Within PBEsol ΔSCF on r²SCAN+rVV10 geometries, a surface Ru atom (bonded to 9 Ru, and to P of the adsorbate; 1.2 Å below the adsorbate-free surface's top heavy atom; one of 2 alike) beside reacted PCl3 (split into ClP (on O and Ru) and 2 × Cl (on Ru)) on (2×2)-O_hcp/Ru(0001) at θ_O = 0.25 (coverage 0.99 per nm²) (remark: its lab check passed, but had no case like this; other products may be lower) is found to have a Ru 3d5/2 core-level binding energy (CLBE, Fermi-level reference, aligned to one measured peak) of 279.75 eV and a binding energy offset of the ruthenium 3d5/2 photoemission peak from the substrate's own peak of -0.24 eV.
Within r²SCAN ΔSCF on r²SCAN+rVV10 geometries, a surface Ru atom (bonded to 6 Al and 4 Ru, and to N of the adsorbate; 0.2 Å above the adsorbate-free surface's top heavy atom) beside intact adsorbed HNMe2 on RuAl(110) (clean surface) (coverage 1.00 per nm²) (remark: its lab check passed, but had no case like this; its calibration, in a metal, may not carry over) is found to have a Ru 3d5/2 core-level binding energy (CLBE, Fermi-level reference, aligned to one measured peak) of 278.90 eV.